compound; symmetry; theory; result
tetragonal Rb₃Pb₂Br₂Cl₅; I4/mmm, No. 139; r²SCAN shifted to the HSE06 gap with spin–orbit coupling; "refractive index at 589 nm (E ⊥ c) 2.10; refractive index at 589 nm for light polarized along c 2.04"
tetragonal CeP₂Se₆; P4₂/m, No. 84; r²SCAN+rVV10 shifted to the HSE06 gap; "refractive index at 589 nm (E ⊥ c) 2.42; refractive index at 589 nm for light polarized along c 2.06"
triclinic Ag₂Mo₂O₇; -; r²SCAN shifted to the HSE06 gap; "refractive index for 589 nm light polarised at an angle of 51° to the b-axis 2.44; refractive index n for 589 nm light polarised at 34° to the c axis 2.49; refractive index at 589 nm in a direction 38° from the a axis 2.57"
monoclinic TiSnO₄ (titanium tin oxide); Cm, No. 8; r²SCAN shifted to the HSE06 gap; "refractive index n for 589 nm light polarised at 26° to the c axis 2.14; refractive index n_b at 589 nm 2.18; refractive index at 589 nm in a direction 48° from the a axis 2.31"
rhombohedral K₂TlGa₃F₁₂ (potassium thallium gallium fluoride); R3̄m, No. 166; r²SCAN shifted to the HSE06 gap; "refractive index at 589 nm (E ⊥ c) 1.50; refractive index at 589 nm for light polarized along c 1.52"
KAsBr4; C2/c; r²SCAN+rVV10 shifted to the HSE06 gap; "refractive index n_b at 589 nm 2.20; refractive index at 589 nm in a direction 3° from the a axis 2.22; refractive index (589 nm, nearly ⊥ ab plane) 2.36"
orthorhombic TlCaZrF₇ (thallium calcium zirconium fluoride); Cmcm, No. 63; r²SCAN shifted to the HSE06 gap; "n_a(589 nm) 1.60; refractive index n_b at 589 nm 1.61; refractive index at 589 nm for light polarized along c 1.60"
trigonal RbNaZn₂Sb₂ (rubidium sodium zinc antimonide); P3̄m1, No. 164; r²SCAN+rVV10 shifted to the HSE06 gap; "refractive index at 589 nm (E ⊥ c) 3.79; refractive index at 589 nm for light polarized along c 2.95"
Ba3Bi2F12; P1; r²SCAN shifted to the HSE06 gap with spin–orbit coupling; "refractive index for 589 nm light polarised at an angle of 46° to the b-axis 1.64; refractive index at 589 nm in a direction 19° from the a axis 1.67; refractive index n for 589 nm light polarised at 7° to the c axis 1.68"
La2O(CN2)2; C2/c; r²SCAN shifted to the HSE06 gap; "refractive index at 589 nm in a direction 32° from the a axis 1.94; refractive index n_b at 589 nm 2.12; refractive index n for 589 nm light polarised at 47° to the c axis 2.32"
monoclinic KCoTiSe₃ (potassium cobalt titanium selenide); P2₁/m, No. 11; r²SCAN shifted to the HSE06 gap; "refractive index at 589 nm in a direction 5° from the a axis 2.76; refractive index (589 nm, nearly ⊥ ab plane) 3.43; refractive index n_b at 589 nm 3.26"
trigonal BiSF; P3m1, No. 156; r²SCAN shifted to the HSE06 gap with spin–orbit coupling; "refractive index at 589 nm (E ⊥ c) 3.32; refractive index at 589 nm for light polarized along c 3.04"
V9O21(PO4); I-4; r²SCAN shifted to the HSE06 gap; "refractive index at 589 nm (E ⊥ c) 2.82; refractive index at 589 nm for light polarized along c 3.06"
triclinic LiAg₂PbF₈ (lithium silver lead fluoride); P1, No. 1; r²SCAN shifted to the HSE06 gap; "refractive index n for 589 nm light polarised at 19° to the c axis 1.30; refractive index for 589 nm light polarised at an angle of 38° to the b-axis 1.51; RI at 589 nm (almost normal to the bc plane) 1.71"
orthorhombic K₃P₁₁ (potassium phosphide); Pbcn, No. 60; r²SCAN+rVV10 shifted to the HSE06 gap; "n_a(589 nm) 2.48; refractive index n_b at 589 nm 2.65; refractive index at 589 nm for light polarized along c 2.68"
triclinic C₁₄H₁₁NO₃S; P1̄, No. 2; r²SCAN+rVV10 shifted to the HSE06 gap; "refractive index n for 589 nm light polarised at 28° to the c axis 1.75; refractive index for 589 nm light polarised at an angle of 22° to the b-axis 1.85; refractive index at 589 nm in a direction 28° from the a axis 2.04"
LiHBrCl; Cm; r²SCAN+rVV10 shifted to the HSE06 gap; "refractive index n_b at 589 nm 1.60; RI at 589 nm (almost normal to the bc plane) 1.61; refractive index n for 589 nm light polarised at 4° to the c axis 1.79"
monoclinic Ca₅Ti₂N₆ (calcium titanium nitride); C2/c, No. 15; r²SCAN shifted to the HSE06 gap; "refractive index n for 589 nm light polarised at 9° to the c axis 2.40; RI at 589 nm (almost normal to the bc plane) 2.44; refractive index n_b at 589 nm 2.46"
Pb2(HF2)(PF6)F2; P-1; r²SCAN shifted to the HSE06 gap with spin–orbit coupling; "refractive index for 589 nm light polarised at an angle of 33° to the b-axis 1.63; refractive index n for 589 nm light polarised at 54° to the c axis 1.65; refractive index at 589 nm in a direction 33° from the a axis 1.67"
orthorhombic YAgS₂ (yttrium silver sulfide); Pnma, No. 62; r²SCAN shifted to the HSE06 gap; "n_a(589 nm) 3.15; refractive index n_b at 589 nm 3.07; refractive index at 589 nm for light polarized along c 2.88"
monoclinic C₁₄H₁₂Cl₂Cu₂N₆; C2/c, No. 15; r²SCAN+rVV10 shifted to the HSE06 gap; "RI at 589 nm (almost normal to the bc plane) 1.66; refractive index n for 589 nm light polarised at 9° to the c axis 2.25; refractive index n_b at 589 nm 2.33"
trigonal PmH₂Br; P3̄m1, No. 164; r²SCAN+rVV10 shifted to the HSE06 gap; "refractive index at 589 nm (E ⊥ c) 2.50; refractive index at 589 nm for light polarized along c 2.23"
orthorhombic Mg₂ZnAs₂ (magnesium zinc arsenide); Ibam, No. 72; r²SCAN shifted to the HSE06 gap; "n_a(589 nm) 3.99; refractive index n_b at 589 nm 4.07; refractive index at 589 nm for light polarized along c 4.19"
BaAg(SO4)2; P-1; r²SCAN shifted to the HSE06 gap; "refractive index for 589 nm light polarised at an angle of 48° to the b-axis 1.77; refractive index n for 589 nm light polarised at 31° to the c axis 2.20; refractive index at 589 nm in a direction 6° from the a axis 2.80"
monoclinic Fr₂Mg₂Te₃ (francium magnesium telluride); C2/m, No. 12; r²SCAN+rVV10 shifted to the HSE06 gap; "refractive index at 589 nm in a direction 47° from the a axis 2.31; refractive index n_b at 589 nm 2.32; refractive index n for 589 nm light polarised at 14° to the c axis 2.34"
triclinic C₁₀H₁₄O₅; P1̄, No. 2; r²SCAN+rVV10 shifted to the HSE06 gap; "refractive index n for 589 nm light polarised at 37° to the c axis 1.56; refractive index for 589 nm light polarised at an angle of 26° to the b-axis 1.65; refractive index at 589 nm in a direction 38° from the a axis 1.82"
Dion–Jacobson RbPb₂Nb₃O₁₀; -; r²SCAN shifted to the HSE06 gap; "refractive index at 589 nm (E ⊥ c) 2.31; refractive index at 589 nm for light polarized along c 2.29"
monoclinic SrBi(BF₄)F₆; P2₁/c, No. 14; r²SCAN shifted to the HSE06 gap; "refractive index at 589 nm in a direction 29° from the a axis 1.46; refractive index n for 589 nm light polarised at 28° to the c axis 1.47; refractive index n_b at 589 nm 1.48"
triclinic Li₄Mn₃Fe(BO₃)₄; P1, No. 1; r²SCAN+U shifted to the HSE06 gap; "refractive index n for 589 nm light polarised at 18° to the c axis 1.73; refractive index at 589 nm in a direction 53° from the a axis 1.77; refractive index for 589 nm light polarised at an angle of 22° to the b-axis 1.77"
orthorhombic SmTeI; Pmmn, No. 59; r²SCAN+rVV10 shifted to the HSE06 gap; "n_a(589 nm) 2.77; refractive index n_b at 589 nm 3.04; refractive index at 589 nm for light polarized along c 2.58"
monoclinic Tl₃Sm₂TbS₆ (thallium samarium terbium sulfide); C2/m, No. 12; r²SCAN+rVV10 shifted to the HSE06 gap; "n_a(589 nm) 2.76; refractive index n_b at 589 nm 2.76; refractive index n for 589 nm light polarised normal to (001) 2.83"
rhombohedral NaAgPb₂Br₆ (sodium silver lead bromide); R3, No. 146; r²SCAN shifted to the HSE06 gap with spin–orbit coupling; "refractive index at 589 nm (E ⊥ c) 2.28; refractive index at 589 nm for light polarized along c 2.24"